DFT results

r2SCAN predicts that ScRh7 (Fm-3m) has a density of 11.22 g/cc, a decomposition energy ΔE_d (compound minus competing phases) of -41 meV per atom, an atomisation energy per atom of 5.63 eV/atom and a Fermi-level density of states of 0.85 per eV per atom.
r2SCAN predicts that ErZr2Sn (Cmcm, #63) has a density of 7.69 g/cc, a decomposition energy ΔE_d (compound minus competing phases) of -6 meV per atom and a Fermi-level density of states of 0.42 per eV per atom.
r2SCAN predicts that Sr22Nb10O47 (P1, #1) has a density of 4.90 g/cc, a decomposition energy ΔE_d (compound minus competing phases) of 57 meV per atom and an atomisation energy per atom of 6.12 eV/atom.
r2SCAN gives Ti6Ga2O (C2/m, #12) (no spin) a density of 5.57 g/cc, an atomisation energy per atom of 5.04 eV/atom and a Fermi-level density of states of 0.705 per eV per atom.
Measurements on Cu2HgSnSe4 (I-42m) find a density of 6.47 g/cm³ (tetragonal, experimental density). r2SCAN+rVV10 gives stannite Cu2HgSnSe4 (I-42m, #121) a density of 6.52 g/cc, a decomposition energy ΔE_d (compound minus competing phases) of 6 meV per atom, an atomisation energy per atom of 3.21 eV/atom and a Fermi-level density of states of 0.01 per eV per atom.
r2SCAN predicts that Ca3Pt2Ga (Fd-3m, #227) has a density of 7.20 g/cc, a decomposition energy ΔE_d (compound minus competing phases) of 191 meV per atom, an atomisation energy per atom of 4.15 eV/atom and a Fermi-level density of states of 0.46 per eV per atom.
r2SCAN predicts that ZrPdGe (Pnma) has a density of 8.73 g/cc, a decomposition energy ΔE_d (compound minus competing phases) of -150 meV per atom, an atomisation energy per atom of 5.51 eV/atom and a Fermi-level density of states of 0.06 per eV per atom.
r2SCAN+rVV10 predicts that TiSnO4 (Cmmm, #65) has a density of 5.71 g/cc, a decomposition energy ΔE_d (compound minus competing phases) of 22 meV per atom and an atomisation energy per atom of 5.94 eV/atom.